Calculated properties

triclinic SiGe3N4O2 (P1, No. 1) / HSE03 (remark: doubtful: it includes the strain energy of another functional's geometry) / enthalpy of mixing ΔH_mix from the Cmc21 end members Ge2N2O and Si2N2O: 2.071 meV per atom